Simulation summary

When silicon on hafnium's site in a stack of monoclinic HfO2(010) sandwiched between TiN(001) electrodes with 7.5 more oxygen atoms per nm² (3.4 Å from the electrode's outer plane at interface 1, in the monoclinic HfO2, at a site bonded to 7 O, 9.4×10¹³ per cm²) is calculated with GGA-PBEsol (remark: one site in one model; the defect moves or rebonds away from this site; includes a wider rearrangement of the stack; another form of the defect shifts it differently; only its sign was checked against measurements), the electron barrier shift (positive for an increase in effective work function) is -0.13 eV.
We ran LAK on O on N's site in a stack of amorphous ZrO2 between TiN(001) electrodes (4.2 Å inside the electrode from interface 1, at a site bonded to 6 Ti, 8.6×10¹³ per cm²) (remark: one site in one model; the oxide holds a little charge at the Fermi level; only its sign was checked against measurements) and found that its electron barrier shift (positive for an increase in effective work function) is -0.02 eV.
When interstitial F in a stack of orthorhombic Hf0.5Zr0.5O2 between TiN(111) electrodes with 5.6 more O per nm² (2.4 Å from the electrode's outer plane at interface 1, 6.3×10¹³ per cm²) is calculated with r²SCAN (remark: one site in one model; the oxide holds a little charge at the Fermi level; only its sign was checked against measurements), the electron barrier shift (positive for an increase in effective work function) is 0.15 eV.